Computed values

optB88-vdW on rev-vdW-DF2 geometries run on clean Cu(111), ordered monolayer of the thiol C8H18S (R-SH → RS* + ½ H2, R = octyl), packing density 4.55 molecules/nm², 1 per supercell (remark: this kind of calculation missed its lab check; without the metal adatoms that real thiolates bind; such changes were mostly too negative; noisy by about 0.05 eV) finished: Φ_coated − Φ_uncoated = -1.04 eV
r2SCAN+rVV10 run on initially unpassivated aluminum (100) surface with chlorine adsorbed to an areal density of 6.3 atoms/nm², cell area 1.27 nm² (remark: a rebuilt layer, which a real surface needn't reach; from a provisional projection) finished: avg. ICOHP (Al–Al back bonds, intact), before modification, surface Al binding 1 added Cl = -1.97 eV, avg. ICOHP (Al–Al back bonds, intact), after modification, surface Al bound to 1 added Cl = -2.11 eV
HISS run on C dangling bond (backed by three Si, a C adatom over a second-layer C) near the interface of nitrided SiO2 on the polar faces of 4H-SiC, 0.5 Å into the amorphous SiO2 from interface 1, the Si face, (0001), of 4H-SiC against nitrided SiO2, total charge +1, reaction: C-H + H in a bond of the channel → bare C + H2 (remark: one path at one site in one model; the bonds that change differ from those named; an end point may not be fully relaxed; more than one step, with one saddle converged; the path dips below its end; the same calculation in HSE06 missed its lab check) finished: E_TS − E_FS = 1.46 eV
CCSD(T)//ωB97X-D3(BJ) run on GaF(OH) + F⁺ + 2e⁻ channel in the electron ionization of gas-phase GaF2(OH) (remark: not checked against measurements) finished: thermochemical reaction threshold ΔE(0 K) = 22.67 eV
DD-PBE0 on r2SCAN geometries run on Ga atom inserted into amorphous In2O3, charge q = +3, E_F − E_VBM = E_g/2, mean of the per-cell minimum-energy sites (remark: not checked against measurements; a learned potential made the glass) finished: E_sol vs. isolated Ga atom = -7.94 eV
detailed balance with unit sticking on r2SCAN+rVV10//rev-vdW-DF2 run on adsorbed cyclo[C(CH2CH3)(SiI3)CHCHCHCH] on the Si-terminated NiSi2(111) surface (remark: the same calculation in rev-vdW-DF2 missed its lab check on binding energies) finished: log10 of the desorption rate constant in s⁻¹ at 200 °C = 7.6, log10 of the desorption rate constant in s⁻¹ at 300 °C = 9.7, log10 of the desorption rate constant in s⁻¹ at 400 °C = 11.2
DFT-r2SCAN run on O-deficient site (V_O) with 2 F added, close to the a-SiO2/a-InGaZnO4 interface, a-InGaZnO4 side of interface 2, d = 1.2 Å (remark: one site in one model; not checked against measurements) finished: E_B (bound if positive) relative to 2 separate interstitial F atoms at 5.1 Å in a-InGaZnO4, for E_F = E_CBM(a-InGaZnO4) = 2.59 eV
optB88-vdW//rev-vdW-DF2 run on reaction Ir(MeCp)(chd)* + O* → Ir(cyclo[C(CH2)CHCHCHCH])(chd)* + OH* on Ir(111), chd: 1,3-cyclohexadiene (remark: this method puts whole depositions too far uphill) finished: surface reaction energy ΔE, each adsorbate in its own cell = -2.37 eV
PBE0-D3(BJ)//ωB97X-D3(BJ) run on F⁻ formation from gaseous CH2FBr by electron-induced ion-pair dissociation, leaving CH2Br⁺ (remark: not checked against measurements) finished: thermochemical reaction threshold ΔE(0 K) = 10.06 eV
DFT-r2SCAN run on wurtzite AlN in P63mc, interstitial Pt, in the lowest form on its migration path (remark: not checked against measurements) finished: relaxation volume in charge state 0 = 19.7 Å^3
BEEF-vdW on rescaled rev-vdW-DF2 geometries run on Al in place of one Si atom 0.6 Å below the Si-terminated hexagonal MoSi2(10-11) surface (remark: the same calculation in rev-vdW-DF2 missed its lab check on pure metals) finished: substitutional energy of Al at the Si site (μ_Al and μ_Si from the pure solids) = -0.04 eV, segregation energy E_seg with respect to the same type of site at a depth of 4.5 Å (negative if this site is favoured) = -0.12 eV
optB88-vdW//rev-vdW-DF2 run on SiF(CH3)3 adsorbed on W(110) (remark: the same calculation in rev-vdW-DF2 missed its lab check) finished: surface binding energy of the adsorbate, E_b (negative if bound) = -0.64 eV, ΔE_form (ref. CH4(g), SiH4(g), HF(g), H2(g)) = -1.41 eV